First-principles data

compound & case & method & remark & result \\
\hline
a free-standing (110) film of 8 cation layers cut from monoclinic (P21/c) Hf0.5Zr0.5O2 & Hf and Zr in alternate planes, at -1.5% biaxial strain, bare & r²SCAN+rVV10 & the same calculation in HSE06 missed its lab check; the k-mesh can miss a band edge & depth of the bulk valence band maximum below the higher of the two surface vacuum levels 6.27 eV; ionisation energy from the bulk band edge (face with the lower vacuum level) 6.22 eV \\
m-ZrO2 (001) slab in vacuum (P21/c, 6 cation layers) & surface loading of 2 HCl for every 27 Å² of each face & r²SCAN+rVV10 & the same calculation in HSE06 missed its lab check; sensitive to the arrangement of H; the k-mesh can miss a band edge & ionisation potential from the bulk valence band maximum averaged over the two faces 9.00 eV \\
freestanding HfO2 membrane with (110) faces and 6 cation layers, derived from the tetragonal P42/nmc polymorph & orientation given for a 3.6 × 3.6 × 5.2 Å bulk cell, each surface carrying 3 adsorbed H2O per 26 Å² & one-shot HSE06 on r²SCAN+rVV10 orbitals and geometries & this method missed its lab check; some molecules are loosely bound and turn easily; sensitive to the arrangement of H; the k-mesh can miss a band edge & ionisation potential from the bulk valence band maximum averaged over the two faces 6.78 eV \\